DFT results

Q: What does GGA-PBEsol give for SrMgSe2 [R-3m]?
A: The c13 is 35.32 GPa, the c33 is 93.68 GPa, the c44 is 34.93 GPa, the VRH Poisson's ratio is 0.263, the longitudinal sound speed in the polycrystalline material is 4.563 km/s and the polycrystalline shear wave velocity is 2.588 km/s.

Q: What does MACE-MPA-0 (machine-learned potential) give for CaMgSe2 [C2/m]?
A: The Debye temperature derived from elastic moduli is 231.6 K.

Task: estimate the GGA-PBEsol result for TiZnAl2 [I4/mmm].
Answer: ρ(300 K) 19.1 μΩ-cm

Task: estimate the OFR2 result for LaAuSn [P63mc] (remark: doubtful: the average over energy may be far from the value at the Fermi level itself, and can even change the other way).
Answer: density of states within about 0.2 eV of the Fermi energy 0.218 states/eV per atom

Q: What does LDA give for NbTaAl [Imma]?
A: The density of states within about 0.2 eV of the Fermi energy is 0.748 states/eV per atom.

Task: estimate the HSE result for RbLiCl2 [P4/nmm] (+1.6% uniaxial strain along [001]).
Answer: calculated direct band gap 6.389 eV

Task: estimate the PBEsol+SOC result for Mn3Ge [I4/mmm] (remark: not the ground state).
Answer: density of states within about 0.2 eV of the Fermi energy 0.749 states/eV per atom, maximum atom-resolved spin moment 1.758 Bohr magnetons and max. abs. orbital moment on a single atom 0.024 Bohr magnetons
As measured, Mn3Ge (I4/mmm) has an ordered moment of 1.7 μB (D0_22, for Mn, 298 K, composition Mn3.4Ge, site II, alternative solution).

Q: What does AM05 give for ZrMoCN [P31m]?
A: The density of states within about 0.4 eV of the Fermi energy is 0.455 states/eV per atom.

Q: What does r²SCAN give for TaZnGaSi [I-4m2]?
A: The calculated energy gap is 0.00 eV.

Task: estimate the HSE result for Ti2Rh4SiGe [Cmmm] (+1.5% biaxial strain in the (001) plane).
Answer: calculated energy gap 0.00 eV

Q: What does HSE06+D3 give for Ca2AsPS6 [R3] (+1% biaxial strain in the (0001) plane) (remark: without LO-TO splitting)?
A: The maximum zone-center phonon frequency (no LO-TO splitting) is 582 1/cm.

Q: What does r²SCAN give for CaO3 [Aea2] (+1.5% biaxial strain in the (001) plane)?
A: The lowest zone-centre optic mode frequency (negative when imaginary) is 86.63 1/cm, the relative permittivity εr (electronic contribution, averaged over directions) is 2.986 and the isotropically averaged refractive index n(λ → ∞) is 1.728.

Task: estimate the PET-OMat-S (machine-learned potential) result for MnFe2Si3 [Cmmm].
Answer: volume per atom 13.3 Å^3/atom

Task: estimate the HSE result for Co4ZrTaSi4 [Cmmm].
Answer: volume per atom 12.7 Å^3/atom

Q: What does GGA-PBEsol give for AuInBi [P63mc]?
A: The B0 is 64 GPa.

Q: What does GGA-PBEsol give for Ti2Au2NiCuZn2 [P-4m2] (remark: without LO-TO splitting)?
A: The maximum zone-center phonon frequency (no LO-TO splitting) is 257 1/cm.

Q: What does rSCAN give for Mn2Al [I4/mcm] (remark: not the ground state; doubtful)?
A: The calculated energy gap is 0.00 eV.

Task: estimate the r²SCAN result for Mg3V2O8 [Cmce] (+0.5% biaxial strain in the (100) plane).
Answer: static dielectric constant 9.1
Measurements on unstrained Mg3V2O8 (orthorhombic, Cmce) find a static permittivity of 9.1 (ceramic, microwave frequency, sintered at 1050 C).

Q: What does WC give for Sc4RhPd3 [P4/mmm] (remark: doubtful)?
A: The density of states within about 0.2 eV of the Fermi energy is 0.596 states/eV per atom.

Q: What does optB88-vdW+U give for Mg2Sn4S5Se [Pmm2] (remark: doubtful: the gap is so narrow that the bands may be crossed or inverted)?
A: The calculated direct band gap is 0.590 eV.

Q: What does r²SCAN give for Ba2Sc2O5 [P4/mmm] (on the lattice of Ba2In2O5)?
A: The calculated energy gap is 1.89 eV.

Task: estimate the HSE result for low-pressure Mg3BN3 (remark: doubtful: it includes the strain energy of another functional's geometry).
Answer: enthalpy of formation -0.94 eV/atom

Task: estimate the HSE result for Na2GeN2 [I4/mmm] (+1.5% biaxial strain in the (100) plane) (remark: without LO-TO splitting).
Answer: maximum zone-center phonon frequency (no LO-TO splitting) 981 1/cm

Task: estimate the GGA-PBEsol result for NiPdZn2As2 [P-4m2] (+1.5% uniaxial strain along [100]) (remark: without LO-TO splitting).
Answer: maximum zone-center phonon frequency (no LO-TO splitting) 237 1/cm

Task: estimate the HSE result for KP3 [I4/mcm].
Answer: calculated direct band gap 1.837 eV

Task: estimate the LAK result for Ba2CdO3 [P-3m1].
Answer: volume per atom 18.8 Å^3/atom

Task: estimate the r²SCAN+D4 result for CdGa2O4 [Imma].
Answer: CBM effective mass 0.22 m₀

Q: What does GGA-PBEsol give for Zr3Ta2Al [Cmmm]?
A: The enthalpy of formation is -0.04 eV/atom.

Task: estimate the optB88-vdW result for Fe3Ni3Sb2As [P-6] (remark: not the ground state).
Answer: net spin moment 0.77 μB/atom

Task: estimate the PET-OMAD-S (machine-learned potential) result for InB4PAs4 [I-4].
Answer: c44 100.5 GPa, ω_max(Γ) of the simulation cell 675.2 1/cm, VRH Poisson's ratio 0.216, empirically predicted hardness HV 12.28 GPa, longitudinal sound speed in the polycrystalline material 6.506 km/s and polycrystalline shear wave velocity 3.914 km/s

Q: What does HSE give for CaIr2SiGe [I4mm] (+2% biaxial strain in the (100) plane) (remark: without LO-TO splitting)?
A: The maximum zone-center phonon frequency (no LO-TO splitting) is 389 1/cm.

Task: estimate the PBEsol+D3(BJ) result for AgAlO2 [Pna21] (-1.2% biaxial strain in the (001) plane).
Answer: calculated direct band gap 0.932 eV